DFT results

[transition-state theory on optB88-vdW//r²SCAN+rVV10 (no better than guessing on published processes)] bare Mo(110) versus amorphous Si3N4 with 4.3 NH2 and 4.3 NH per nm², initial uptake of Mo(CO)6 after the inhibitor acetylacetone (enol) (100 Pa; a full layer wherever it stays), p_precursor = 10 Pa (remark: r2SCAN+rVV10 missed its lab check on sticking probabilities; first steps on ideal surfaces, not a film's selectivity; one patch of a glass that a learned potential made; the limits are for a further step that takes 1 s or no time; the slab has a lower form; this approach missed its lab check on selectivity; uptake on Mo(110) is rough): lower bound on log10 of the ratio of uptake rates, Mo(110) to Si3N4, at 150 °C = -13.6, lower bound on log10 of the ratio of uptake rates, Mo(110) to Si3N4, at 250 °C = -13.3, lower bound on log10 of the ratio of uptake rates, Mo(110) to Si3N4, at 350 °C = -11.8, maximum log10 ratio of uptake rates, Mo(110) over Si3N4, at 150 °C (upper bound) = -6.0, maximum log10 ratio of uptake rates, Mo(110) over Si3N4, at 250 °C (upper bound) = -5.7, maximum log10 ratio of uptake rates, Mo(110) over Si3N4, at 350 °C (upper bound) = -5.4